Computed values

trigonal VTaN₂ in P3, neutral Ta-on-vanadium antisite defect (Ta_V) (site 1 of 3), 36-atom cell, μ_i = μ_i(pure element) | DFT-PBEsol | formation energy E_f -0.27 eV
hexagonal MoN in P6₃/mmc, neutral Mo-site vacancy (V_Mo) (site 1 of 2), 32-atom supercell, N-rich conditions | DFT-PBE | formation energy E_f 0.19 eV
RuSbAs in Pmn21, neutral As vacancy, under -1% of biaxial strain in the (010) plane (on the ordered crystal's own axes), 24-atom cell, from the pure elements | DFT-r2SCAN (remark: doubtful: it includes the strain energy of another functional's geometry) | formation energy E_f 3.71 eV
zinc-blende BAs, neutral B-on-As antisite defect (B_As), 32-atom supercell, As-rich conditions | MACE-MPA-0 (machine-learned potential) | formation energy E_f 1.67 eV